## PbZrO3 [Pbam], Ge on Zr's site
DFT-r2SCAN results
distance from the Ge atom to its nearest neighbour, O (charge +4): 1.80 Å
displacement of the Ge atom from the lattice site (charge +4): 0.22 Å
distance from the Ge atom to its nearest neighbour, O (charge 0): 1.89 Å
displacement of the Ge atom from the lattice site (charge 0): 0.06 Å
distance from the Ge atom to its nearest neighbour, O (charge -2): 2.02 Å
displacement of the Ge atom from the lattice site (charge -2): 0.28 Å